Simulation summary

a-InGaZnO4, O atom (bonded to 2 Ga and 1 Zn; 3.48 Å from the defect) at interstitial H (charge -1; as a hydroxyl; nearest metals Zn at 2.4 Å, Ga at 2.7 Å, In at 2.8 Å, In at 2.9 Å and Zn at 3.3 Å) / HSE06 on r2SCAN geometries (remark: such values missed their lab check; a learned potential made the glass; metals trap two of the electrons, and in HSE06 such forms are almost never as stable as charge +1; includes a lasting rearrangement of the glass) / quadrupole coupling C_Q of ¹⁷O 4.42 MHz